Computed values

[PET-OMAD-S (machine-learned potential)] (100) Ga2Sn2Bi surface (space group P4/mbm, tetragonal), film 8.6 angstroms in thickness: surface energy = 0.44 J m⁻²
[HISS] (010) Sn5Se6 surface (space group C2/m, monoclinic), film 18.4 angstroms in thickness (remark: doubtful: it includes the strain energy of another functional's geometry): surface energy = 0.32 J m⁻²
[DFT-r2SCAN] (110) ordered PbS0.5Se0.5 surface (space group I41/amd, tetragonal), film 8.5 angstroms in thickness: surface energy = 0.28 J m⁻²
[MACE-MPA-0 (machine-learned potential)] (001) lithium chloride surface (space group P42/mnm, tetragonal), film 11.8 angstroms in thickness: surface energy = 0.24 J m⁻²
[DFT-PBEsol] (110) IrPdCuGa surface (space group F-43m, cubic), film 4.2 angstroms in thickness: surface energy = 1.84 J m⁻²
[DFT-PBEsol] (11-20) ordered Y2AgIn0.5Ga0.5 surface (space group R-3m, rhombohedral), film 10.2 angstroms in thickness: surface energy = 1.11 J m⁻²
[DFT-r2SCAN] (010) Sc3As2 surface (space group Pnma, orthorhombic), film 3.9 angstroms in thickness: surface energy = 1.48 J m⁻²
[r²SCAN+rVV10] (001) Rh3Ni2CuAl6 surface (space group C2/m, monoclinic), film 12.4 angstroms in thickness: surface energy = 1.95 J m⁻²
[DFT-r2SCAN] (010) TaMn2Co3 surface (space group Cmmm, orthorhombic), film 12.3 angstroms in thickness: surface energy = 2.78 J m⁻²
[PET-MAD-S 1.6 (machine-learned potential)] (100) NbPd surface (space group C2/m, monoclinic), film 9.1 angstroms in thickness: surface energy = 2.07 J m⁻²
[r²SCAN+SOC] (100) MgMnBi2S4Br2 surface (space group C2/m, monoclinic), film 12.5 angstroms in thickness (remark: not the ground state; doubtful: it includes the strain energy of another functional's geometry): surface energy = 0.37 J m⁻²
[DFT-r2SCAN] (100) MnVSb2O8 surface (space group Cmmm, orthorhombic), film 9.7 angstroms in thickness: surface energy = 1.07 J m⁻²
[DFT-PBEsol] (010) CaP4 surface (space group P21/c, monoclinic), film 5.2 angstroms in thickness: surface energy = 0.72 J m⁻²
[DFT-HSE06] (010) Mg4La2PtPd surface (space group Amm2, orthorhombic), film 10.7 angstroms in thickness (remark: doubtful: it includes the strain energy of another functional's geometry): surface energy = 1.00 J m⁻²
[HISS] RbGeF2Cl (space group P21/m), (010) surface, 12.0 Å film (remark: doubtful: it includes the strain energy of another functional's geometry): surface energy = 0.12 J m⁻²
[DFT-PBEsol] (100) Mg3Si2 surface (space group P43212, tetragonal), film 7.8 angstroms in thickness: surface energy = 0.79 J m⁻²